Simulation summary

compound & space group & system & theory & strain energy E$_s$ [meV/atom] & axial stress under uniaxial loading (tensile positive) [GPa] \\
\hline
Gd2S3-type Y$_2$O$_3$ & Pnma & uniaxial ε_[010] = -3%, ε$_⊥$ = 0 & PET-OMat-S (machine-learned potential) & 12.52 & -10.58 \\